Crystal, Space group, Functional, E_form [eV atom⁻¹]
Al12Mo2Nb, "Cm, monoclinic", r²SCAN, -0.2